Calculated properties

Compound & Symmetry & Case & Theory & Remark & Surface energy σ [J m⁻²] \\
\hline
HgZnSeTe (100) & No. 31 & thickness t = 8.5 Å & optPBE-vdW & doubtful: it includes the strain energy of another functional's geometry & 0.2 \\